DFT results

Task: estimate the r2SCAN meta-GGA result for the O 1s core level of SrZr4(PO4)6 in R-3 (reference: IrO2, in space group 136).
Answer: binding energy with respect to the top of the valence band 529.08 eV, XPS chemical shift -0.92 eV, initial-state BE shift -3.63 eV and core-hole screening contribution to the binding energy shift 2.71 eV

Q: What does r2SCAN meta-GGA give for BaPt(AsO4)2 in P-3 (temperature: 300 K)?
A: The upper cut-off frequency enclosing 50% of the integrated spectral thermal conductivity κ(ω) is 47 cm^-1 and the upper cut-off frequency enclosing 90% of the integrated spectral thermal conductivity κ(ω) is 229 cm^-1.